Simulation summary

| Crystal | Case | Theory | Remark | Result |
|---|---|---|---|---|
| gaseous Co(CO)2(NCMe) | name: (acetonitrile)dicarbonylcobalt | ωB97M-V//ωB97X-D3(BJ) | not checked against measurements | adiabatic EA 1.31 eV |
| gaseous GeCl2(CO) | name: carbonyldichlorogermanium | r²SCAN-D4//ωB97X-D3(BJ) | not checked against measurements; another form is lower in this method | adiabatic electron affinity for forming the anion as weakly bound fragments 1.50 eV; anion VDE (anion is a weakly bound complex of fragments) 1.79 eV |
| gaseous Cu(acac)(NCMe) | name: (acetonitrile)(acetylacetonato)copper | PBE0-D3(BJ)//ωB97X-D3(BJ) | not checked against measurements; the ion may have a lower form | adiabatic electron affinity (rearranged anion) 0.14 eV |